At the HSE06 level, a neutral C interstitial in In5Te6 (space group C2/m) (33-atom cell) shows a DOS within ~0.4 eV of E_F of 0.226 states/eV per atom.

According to PBEsol, Bi substituting for Sb in La₅Ni₂Sb (space group No. 69) (1 in 4) has a DOS within ~0.4 eV of E_F of 1.270 states/eV per atom.

At the PBEsol level, Ti5Ni3 (space group Im-3m) (remark: doubtful: the average over energy may be far from the value at the Fermi level itself, and can even change the other way) shows a DOS within ~0.4 eV of E_F of 1.472 states/eV per atom.

According to r2SCAN, a neutral Ge vacancy defect (site 2 of 5) in ordered Ge₂.₅Si₂.₅C (space group No. 1) (48-atom cell) has a DOS within ~0.4 eV of E_F of 0.147 states/eV per atom.

According to HISS, Sc substituting for Pu in Al₂Pd₅Pu (space group No. 12) (1 in 4) has a DOS within ~0.4 eV of E_F of 0.202 states/eV per atom, a spin polarisation in the vicinity of the Fermi level of -1.74 %, a net spin magnetic moment per cell of 5.044 μ_B and a max. atomic spin moment m_s of 4.803 μ_B.

At the r2SCAN level, In substituting for Ta in α-tantalum hemicarbide (1 in 18) shows a DOS within ~0.4 eV of E_F of 0.266 states/eV per atom.

At the r2SCAN level, a neutral Sr vacancy (14-fold site) in Sr5Ge2Sb (space group Fmmm) (32-atom cell) shows a DOS within ~0.4 eV of E_F of 0.353 states/eV per atom.

At the vdW-DF3-opt1 level, a neutral V vacancy (site 1 of 7) in V13Pd3 (space group Amm2) (32-atom cell) shows a DOS within ~0.4 eV of E_F of 1.141 states/eV per atom.